Simulation summary

1. Al2As3Ga2Sb (P3m1), neutral antisite antimony on the arsenic sublattice (next to 1 Al and 3 Ga), 32-atom simulation cell: hybrid DFT (HSE06) calculated largest spacing between adjacent energy levels near the Fermi level 0.821 eV, calculated energy gap between occupied and unoccupied states 0.821 eV
2. Ga2MgPd4Sc (R-3m), (10-10) facet, d_slab = 5.1 Å: hybrid DFT (HSE06) calculated E_gap 0.00 eV